* C₄H₅N₃O₂ in P1, triclinic, -2% axial strain in the [010] direction: DFT-LDA hole effective mass m_h* harmonically averaged over directions 1.659 mₑ
* C2H10N2O5 in P21212: vdW-DF2 (remark: doubtful) hole effective mass m_h* harmonically averaged over directions 4.567 mₑ
* Al7P6Sb in Cm, at 0.5 GPa: DFT (PBEsol) hole effective mass m_h* harmonically averaged over directions 0.343 mₑ
* C₁₀H₈N₂S₂ in P2₁/c, monoclinic, P = 6 GPa: rVV10 hole effective mass m_h* harmonically averaged over directions 1.047 mₑ
* Ca₃V₂O₈ in C2/m, monoclinic, -1.5% axial strain in the [010] direction: HLE16 (remark: doubtful) hole effective mass m_h* harmonically averaged over directions 3.249 mₑ
* Ga₅Al₃TeSe₇ in P3m1, trigonal, P = 6 GPa: r2SCAN+D3(BJ) hole effective mass m_h* harmonically averaged over directions 0.278 mₑ
* CdS in I4̄m2, tetragonal, constrained to the MnS lattice: DFT (PBEsol) hole effective mass m_h* harmonically averaged over directions 0.301 mₑ, elastic constant C11 164.2 GPa, elastic constant C12 192.1 GPa, elastic constant C13 179.7 GPa, elastic constant C33 151.8 GPa, elastic constant C44 -9.00 GPa [measured: unstrained CdS (P63mc): hole mass 0.8 m_e (300 K)]
* LiBaAgHfS4 in P-42c: DFT (PBEsol) hole effective mass m_h* harmonically averaged over directions 0.696 mₑ, median optical excitation energy 5.241 eV
* RbGeCl₃ in Amm2, orthorhombic: WC hole effective mass m_h* harmonically averaged over directions 0.173 mₑ
* Tl₂SnCl₆ in Fm3̄m, cubic, -1.5% biaxial strain parallel to (001): DFT (PBEsol) (remark: doubtful) hole effective mass m_h* harmonically averaged over directions 1.328 mₑ
* SnC in P6₃mc, hexagonal, +0.8% axial strain in the [112̄0] direction: DFT-LDA hole effective mass m_h* harmonically averaged over directions 0.241 mₑ, energy relative to the unstrained structure 0.733 meV atom⁻¹, uniaxial stress (tension positive) 1.871 GPa
* C₂₀H₁₀Br₈O₄ in P1̄, triclinic: rVV10 hole effective mass m_h* harmonically averaged over directions 2.124 mₑ, Voigt–Reuss–Hill shear modulus 5.93 GPa, Young's modulus (Voigt–Reuss–Hill average) 15.60 GPa, VRH Poisson's ratio 0.315
* CsZnInCl₆ in P312, trigonal: optPBE-vdW (remark: doubtful) hole effective mass m_h* harmonically averaged over directions 3.558 mₑ
* C₉H₇N₅ in P1̄, triclinic: r2SCAN+D3(BJ) (remark: doubtful) hole effective mass m_h* harmonically averaged over directions 2.762 mₑ
* C6H18AlCl3N2 in Pnma, +1% uniaxial strain along [100]: HSE06+D3 (remark: doubtful) hole effective mass m_h* harmonically averaged over directions 2.936 mₑ
* Ti₄Rh₄Bi₃As in P4̄3m, cubic: r2SCAN meta-GGA hole effective mass m_h* harmonically averaged over directions 0.556 mₑ, median optical excitation energy 2.793 eV
* Na₂ZnSiSe₄ in I4̄, tetragonal: MS2 (remark: doubtful) hole effective mass m_h* harmonically averaged over directions 0.625 mₑ
* Cd₃Pb₂Se₃TeS in Cm, monoclinic: r2SCAN meta-GGA hole effective mass m_h* harmonically averaged over directions 0.661 mₑ
* Cs₂CdSnTeSe₃ in Cmm2, orthorhombic: r2SCAN+D3(BJ)-ATM hole effective mass m_h* harmonically averaged over directions 0.657 mₑ
* HfZr₂Se₆ in P3̄1c, trigonal, +1% biaxial strain parallel to (0001): rev-vdW-DF2 (remark: doubtful: the gap is so narrow that the bands may be inverted) hole effective mass m_h* harmonically averaged over directions 0.424 mₑ
* C₂₆H₁₆O₂ in P2₁/c, monoclinic: r2SCAN+D3(BJ) hole effective mass m_h* harmonically averaged over directions 1.921 mₑ
* cubic perovskite KTaO₃, -1% biaxial strain parallel to (110): DFT (PBEsol) (remark: doubtful) hole effective mass m_h* harmonically averaged over directions 1.433 mₑ
* BeZn₃Te₃S in R3m, rhombohedral: TASK hole effective mass m_h* harmonically averaged over directions 0.385 mₑ
* Pb2CuInO3S in P4/nmm: r2SCAN meta-GGA hole effective mass m_h* harmonically averaged over directions 2.192 mₑ, median optical excitation energy 4.492 eV
* In2CS in I-42d: DFT (PBEsol) hole effective mass m_h* harmonically averaged over directions 0.169 mₑ, Voigt–Reuss–Hill shear modulus 37.78 GPa, Young's modulus (Voigt–Reuss–Hill average) 98.82 GPa, elastic constant C11 118.7 GPa, elastic constant C12 69.57 GPa
* ScN in P42/mnm: DFT (PBEsol) hole effective mass m_h* harmonically averaged over directions 1.643 mₑ
* PbZn₆S₇ in R3m, rhombohedral: BEEF-vdW hole effective mass m_h* harmonically averaged over directions 0.566 mₑ
* pyrite-type SiN₂, under biaxial strain of +2.4% in the (001) plane, other dimensions fixed: HSE06 hybrid DFT (remark: doubtful) hole effective mass m_h* harmonically averaged over directions 0.680 mₑ
* tetragonal rutile SnO₂, -1.5% biaxial strain parallel to (100): TASK hole effective mass m_h* harmonically averaged over directions 1.381 mₑ
* ZrTiPd₂Si₂ in R3m, rhombohedral: AM05 hole effective mass m_h* harmonically averaged over directions 0.760 mₑ
* BeAs₂ in C2/c, monoclinic, P = 12 GPa: DFT (PBEsol) (remark: doubtful: the gap is so narrow that the bands may be inverted) hole effective mass m_h* harmonically averaged over directions 0.146 mₑ
* BiSb3SeTe5, sheet, +2% uniaxial strain in its plane, at right angles to a shortest lattice vector: DFT (PBEsol) hole effective mass m_h* harmonically averaged over directions 0.404 mₑ, energy relative to the unstrained structure 2.148 meV atom⁻¹, 2D uniaxial stress σ (positive in tension) 1.109 N/m